Computed values

Crystal  Space group  Method  Wavelength (dip in reflectance) [nm]  Reflectance (dip in reflectance) [%]
AuY6P2Se3  C2/m, #12  r2SCAN  530  21
Al4Pd2SrBa  Amm2, #38  r2SCAN  390  37
Pt7TiGe2  I4/mmm, #139  r2SCAN  450  56
AuCuBaP  P4/nmm, #129  r2SCAN  530  28
InCuHf  P63mc, #186  r2SCAN  520  45
ZrScCa2Sb4  P2/m, #10  r2SCAN+rVV10  460  29
Pt2NiSc4  R-3m, #166  r2SCAN  460  33
ZnTi3N  Pm-3m, #221  r2SCAN  560  49
V6SiSb  Pm-3, #200  r2SCAN  400  55
Pd2MgSrGe2  P-3m1, #164  r2SCAN  430  25
SnPt2Tb  P63/mmc, #194  r2SCAN  480  33
InMg2Sc  Amm2, #38  r2SCAN  400  51
Hf4BN3  Pm-3m, #221  r2SCAN  680  48
Al4Ga2Sr  Cmmm, #65  r2SCAN  620  65
AuRhCa2  P4/mmm, #123  r2SCAN  530  57
Pt2BaSbAs  P21/m, #11  r2SCAN  460  31
Rh6SrGeSb3  P-6m2, #187  r2SCAN  610  50
Zn4CuLa5  P4/mmm, #123  r2SCAN  650  57
6H-BaRuO3  P63/mmc  r2SCAN  670  9
PdZrSc2O  P4/mmm, #123  r2SCAN  630  46
SrCu3In3  Pmmn  r2SCAN  540  55
NbZrSi  P4/nmm, #129  r2SCAN  600  50
SbP2O6  Cmcm, #63  r2SCAN  630  8
Eu4N2HBr  R-3m, #166  r2SCAN  720  12